Simulation summary

Ta4AlC3 [P63/mmc] by r2SCAN0 -> elastic stiffness constant C33 393 GPa, elastic stiffness constant C44 198 GPa, elastic stiffness constant C66 152 GPa
rock-salt CaTe [Fm-3m] by optB86b-vdW -> elastic stiffness constant C33 93.7 GPa, elastic stiffness constant C44 19.1 GPa, elastic stiffness constant C66 19.1 GPa
thenardite-type Cd2SiO4 by r2SCANh -> elastic stiffness constant C33 298 GPa, elastic stiffness constant C44 25.2 GPa, elastic stiffness constant C66 43.5 GPa
calcium iron oxide (Ca2Fe2O5) [Pnma, no. 62] by r2SCAN+U -> elastic stiffness constant C33 227 GPa, elastic stiffness constant C44 68.6 GPa, elastic stiffness constant C66 65.5 GPa
Ta2AlC MAX phase [P63/mmc] by RPBE -> elastic stiffness constant C33 317 GPa, elastic stiffness constant C44 146 GPa, elastic stiffness constant C66 109 GPa
δ-AlO(OH) [Pmn21, no. 31] by AM05 -> elastic stiffness constant C33 361 GPa, elastic stiffness constant C44 180 GPa, elastic stiffness constant C66 131 GPa
Tl [P63/mmc, no. 194] by r2SCAN+rVV10 -> elastic stiffness constant C33 59.2 GPa, elastic stiffness constant C44 8.5 GPa, elastic stiffness constant C66 3.9 GPa; vs measured: C33 = 54.9 GPa (α-Tl, hcp), C44 = 7.2 GPa (α-Tl, hcp), C66 = 2.7 GPa (hcp, 300 K)
Rh [Fm-3m] by optB88-vdW -> elastic stiffness constant C33 408 GPa, elastic stiffness constant C44 178 GPa, elastic stiffness constant C66 178 GPa; vs measured: C44 = 184 GPa (single crystal)